First-principles data

VSnRbBr$_6$ [P312, #149] by r2SCAN+U+rVV10 -> absolute local spin moment on Sn including SOC 0.17 Bohr magnetons, absolute local spin moment on V including SOC 2.40 Bohr magnetons
VAg$_2$BaSeS$_3$ [P1, #1] by r2SCAN -> formation energy -1.04 eV/atom
Bi$_2$PtLi [P-3m1, #164] by r2SCAN -> interband imaginary permittivity ε″ at 0.5 eV 30, interband imaginary permittivity ε″ at 0.75 eV 32, interband imaginary permittivity ε″ at 1 eV 26, interband imaginary permittivity ε″ at 1.25 eV 34, interband imaginary permittivity ε″ at 1.5 eV 34, interband imaginary permittivity ε″ at 2 eV 24
MnNa$_2$Br$_2$Cl$_2$ [Cmmm, #65] by HSE06 -> calculated VBM–CBM gap 4.58 eV
AcRhAs$_2$O$_8$ [C2/m, #12] by r2SCAN -> calculated min. direct gap (incl. SOC) 1.97 eV
Ir$_2$Rh$_4$La [I4/mmm, #139] by r2SCAN -> optical absorption per unit volume of a small spherical particle in water between 400 and 700 nm 11 μm²/μm³, optical absorption per unit volume of a small spherical particle in water between 700 and 1350 nm 3.3 μm²/μm³
Ba2CuMgMo2F14 [C2/c] by r2SCAN+U -> J$_s$ 0.21 T
V$_2$PaSr$_3$O$_9$ [P1, #1] by HSE06 -> largest sphere-integrated V moment magnitude 1.46 Bohr magnetons
NiTi$_4$P$_6$O$_{24}$ [R-3, #148] by HSE06 -> calculated direct band gap 4.34 eV
Cu6Au5In [Cmmm] by r2SCAN -> cell volume per atom 14.8 Å³ per atom
YLa$_2$Ca$_3$Te$_6$ [C2/m, #12] by r2SCAN+rVV10 -> Ca-3d N(E$_F$) per eV per Ca atom 0.26, La-5d N(E$_F$) per eV per La atom 1.22, La-4f N(E$_F$) per eV per La atom 0.15, Y-4d N(E$_F$) per eV per Y atom 0.92, Te-5s N(E$_F$) per eV per Te atom 0.003, Te-5p N(E$_F$) per eV per Te atom 0.064
UTl$_2$Cl$_6$ [C2/m, #12] by r2SCAN+U -> VB effective density of states at 300 K 5e+20 cm⁻³, valence-band separation E$_{v1}$ − E$_{v2}$ within the VBM spin channel 0.05 eV, separation of the valence-band edges of the two spin channels 1.44 eV